First-principles data

Al3B4P5As2 [Imm2] (+1.5% biaxial strain in the (010) plane, other dimensions held) was studied in hybrid DFT (HSE06), where its calculated minimum direct energy gap equals 0.807 eV.